RhBi$_{4}$ (space group P4/nbm)
functional: HSE
near-Fermi-level density of states (DOS, window half-width ≈ 0.2 eV): 0.475 states/eV per atom

Ca$_{2}$AgIn (110) surface (space group Fm$\bar{3}$m), 5.3 Å film
functional: HSE
remark: doubtful
near-Fermi-level density of states (DOS, window half-width ≈ 0.2 eV): 0.333 states/eV per atom